First-principles data

## ordered Rb0.5Na0.5PbSb0.25As0.75 (Cm, #8), +2% biaxial strain in the (001) plane, other dimensions held
r²SCAN results
direction-averaged hole mass m_h (harmonic mean): 0.423 m_0
elastic strain energy: 4.280 meV per atom
direction-averaged in-plane stress σ_ip (positive for tension): 0.975 GPa

## HgIn4As4S (R3m, #160), on the lattice of HgIn4As4Se
r²SCAN results
mean nearest-neighbor separation: 2.613 angstrom
mean distance between the sulfur site and the 4 closest atoms: 2.655 angstrom

## Cs2Te3 (Cmc2_1, #36), +2% uniaxial strain along [100], other dimensions held
SCAN results
conduction-band effective mass: 0.42 m_0

## Ru4Rh3Co (Pm), +1.6% biaxial strain in the (001) plane, other dimensions held
MACE-MPA-0 (machine-learned potential) results
elastic strain energy: 15.41 meV per atom
direction-averaged in-plane stress σ_ip (positive for tension): 10.76 GPa

## Co2Pt5Ni3 (C2/m, #12)
PET-OMat-S (machine-learned potential) results
volume per atom: 13.4 A^3/atom

## h-BN (P6_3/mmc, #194), -3.6% uniaxial strain along [1-100], other dimensions held
rev-vdW-DF2 results
remark: doubtful
direction-averaged hole mass m_h (harmonic mean): 1.077 m_0

## V2NiRu7Si6 (Fmm2, #42), -1.5% biaxial strain in the (001) plane
GGA-PBEsol results
volume per atom: 12.2 A^3/atom

## γ-TiCu (P4/nmm, #129), +1.5% shear strain between [001] and [100]
GGA-PBEsol results
density of states within about 0.2 eV of the Fermi energy: 0.602 states/eV per atom
average v_F: 3.901 10⁵ m/s
elastic strain energy: 0.947 meV per atom
τ_shear: 1.450 GPa

## Al2S3 (I4_1md, #109), on the lattice of Al2Se3
TASK results
remark: doubtful
direction-averaged hole mass m_h (harmonic mean): 1.413 m_0

## YZrNO2 (I2_12_12_1, #24)
mBJ results
direction-averaged hole mass m_h (harmonic mean): 1.191 m_0

## GaCl2 (Cm, #8)
r2SCAN+rVV10 results
mean radius of the first coordination shell around the chlorine site: 2.185 angstrom

## Nb4V2Mo3 (P-3m1, #164), -2% biaxial strain in the (0001) plane
r²SCAN results
remark: doubtful
elastic strain energy: 6.702 meV per atom

## Mn2Pd12BiSb (I4/mmm, #139), spins ferromagnetic
revTPSS results
density of states within about 0.4 eV of the Fermi energy: 0.671 states/eV per atom
spin polarisation of the electronic states near the Fermi level: 6.43 %
maximum site-projected spin moment: 3.979 μ_B

## PbCrF6 (R-3m, #166)
SevenNet-0 (machine-learned potential) results
lowest q = 0 optical phonon frequency ν_opt (minus sign if imaginary): -62.39 cm⁻¹

## CdAt2 (I-42d, #122)
HISS results
volume per atom: 46.5 A^3/atom

## SrAsH (R3m), -0.75% biaxial strain in the (0001) plane
PET-OMat-S+D3(BJ) (machine-learned potential) results
volume per atom: 21.3 A^3/atom

## Au8Ge (I4/mmm)
vdW-DF3-opt1 results
remark: doubtful
density of states within about 0.2 eV of the Fermi energy: 0.319 states/eV per atom

## Ag2Cu2Al (Imm2, #44), -3% uniaxial strain along [100]
GGA-PBEsol results
volume per atom: 14.2 A^3/atom

## Au5Zn3 (P4/mmm), at 20 GPa
optPBE-vdW results
volume per atom: 15.0 A^3/atom

## Mn2CSb (P63/mmc)
SCAN results
density of states within about 0.2 eV of the Fermi energy: 0.446 states/eV per atom
spin polarisation of the electronic states near the Fermi level: -18.81 %
maximum site-projected spin moment: 2.786 μ_B

## LaYCo2CSi2 (Cm, #8)
HSE results
calculated band gap: 0.00 eV

## TiNiCu2 (P21/m)
SCAN results
remark: doubtful: it includes the strain energy of another functional's geometry
E − E(P4/nmm): 45.25 meV per atom

## Ga2SbNAs2 (P3m1, #156)
DFT-LDA results
density of states within about 0.4 eV of the Fermi energy: 0.288 states/eV per atom

## MgZr2Pt9 (P4/mmm, #123)
SevenNet-l3i5 (machine-learned potential) results
bulk modulus K: 204 GPa